First-principles data

- ferroelectric LiNbO3 [R3c], Re on Nb's site: r²SCAN with HSE06 band edges (remark: a charge may not be stable) zero-phonon energy for hole capture at a centre of charge +1 3.04 eV, relaxation energy for hole capture in charge state +1 0.90 eV, average vibrational quantum for hole capture by a center of charge +1 83 meV, lower limit of the Huang-Rhys parameter for hole capture at q = +1 10.8, crossing-point barrier for nonradiative multiphonon hole capture by the center in charge state +1 1.28 eV, 300 K emission peak width (FWHM) for capture of a VBM hole by the +1 charge state 0.67 eV
- ordered Mg0.75Cd0.25Te [P-43m], interstitial Mo atom, an ordered alloy: DFT-HSE06 (remark: a lower state may be missing; this method missed its lab check on levels) zero-phonon energy for electron capture at a centre of charge +2 1.87 eV, E_rel (e⁻ capture at q = +2) 0.77 eV, emission peak energy for radiative electron capture in charge state +2 1.10 eV, emission linewidth at 300 K for electron capture by the +2 charge state 0.47 eV
- ordered Mg0.5Zn0.5O [Pmc2_1], substitutional K impurity at the Zn site, an ordered alloy: DFT-HSE06 (remark: not checked against measurements) zero-phonon energy for electron capture at a centre of charge 0 2.93 eV, E_rel (e⁻ capture at q = 0) 1.03 eV, mean phonon energy Eph for capture of an electron by the 0 charge state 54 meV, lower bound on the HR factor for electron capture at charge 0 19.1, classical energy barrier to non-radiative electron capture by the defect in charge state 0 0.88 eV, emission peak energy for radiative electron capture in charge state 0 1.90 eV
- ordered In0.25Al0.75P [P-43m], substitutional Sb impurity at the Al site, an ordered alloy: r²SCAN with HSE06 band edges zero-phonon energy for electron capture at a centre of charge +2 1.33 eV, E_rel (e⁻ capture at q = +2) 0.27 eV, mean phonon energy Eph for capture of an electron by the +2 charge state 40 meV, lower bound on the HR factor for electron capture at charge +2 6.8, classical energy barrier to non-radiative electron capture by the defect in charge state +2 1.04 eV, emission linewidth at 300 K for electron capture by the +2 charge state 0.30 eV
- ordered PbZr0.5Ti0.5O3 [R3m], substitutional Pd impurity at the Pb site, on the 3a site with 9 O neighbours at a mean 2.77 Å: DD-RSH-CAM (remark: a lower state may be missing) zero-phonon energy for hole capture at a centre of charge -1 2.55 eV, relaxation energy for hole capture in charge state -1 1.54 eV, average vibrational quantum for hole capture by a center of charge -1 53 meV, crossing-point barrier for nonradiative multiphonon hole capture by the center in charge state -1 0.17 eV, luminescence band maximum for radiative capture of a hole by the defect with charge -1 1.02 eV, 300 K emission peak width (FWHM) for capture of a VBM hole by the -1 charge state 0.76 eV
- Ga3AlP4 [P-43m], Hf on Ga's site, an ordered alloy: r²SCAN with HSE06 band edges + a polaron self-interaction correction (remark: this method missed its lab check on levels) zero-phonon energy for hole capture at a centre of charge 0 1.55 eV, relaxation energy for hole capture in charge state 0 0.09 eV, 300 K emission peak width (FWHM) for capture of a VBM hole by the 0 charge state 0.16 eV
- GaP, substitutional Au impurity at the Ga site: DD-RSH-CAM (remark: may be too deep) zero-phonon energy for hole capture at a centre of charge -2 1.21 eV, relaxation energy for hole capture in charge state -2 0.15 eV, average vibrational quantum for hole capture by a center of charge -2 31 meV, lower limit of the Huang-Rhys parameter for hole capture at q = -2 4.9, crossing-point barrier for nonradiative multiphonon hole capture by the center in charge state -2 1.83 eV, luminescence band maximum for radiative capture of a hole by the defect with charge -2 1.06 eV
- ScAl7N8 [Cm], Pt on Al's site, an ordered alloy, on the 2a site with 4 N neighbours at a mean 1.91 Å: r²SCAN with HSE06 band edges zero-phonon energy for hole capture at a centre of charge -1 2.84 eV, relaxation energy for hole capture in charge state -1 0.97 eV, average vibrational quantum for hole capture by a center of charge -1 47 meV, crossing-point barrier for nonradiative multiphonon hole capture by the center in charge state -1 0.89 eV, 300 K emission peak width (FWHM) for capture of a VBM hole by the -1 charge state 0.59 eV